We ran SevenNet-l3i5 (machine-learned potential) on iron-site aluminum (Al(Fe)) (next to 3 Co, 10 Fe and 1 Ge) in Fe₆CoGe in R3̄m, No. 166 (site fraction 1/24) and found that its substitution energy is -1.14 eV.
We ran TM on Sb substituting for Cu in delafossite CuAlO2 in R-3m (1 in 13) (remark: doubtful: it includes the strain energy of another functional's geometry) and found that its substitution energy is 0.66 eV.